DFT results

Crystal	Case	Functional	Remark	Bader charge of the H atom [e]
interstitial hydrogen in an a-Al2O3 stack contacted on both sides by TiN(001) electrodes, with an O excess of 5.2 nm⁻²	interface 1, 3.2 Å on the electrode side, density per area 8.6×10¹³ cm⁻²	HSE06	one site in one model	-0.39